FeMn2PtNi4 in No. 47 was studied in PET-OMat-S (machine-learned potential) (remark: not the ground state), where its ΔEf equals -0.13 eV per atom.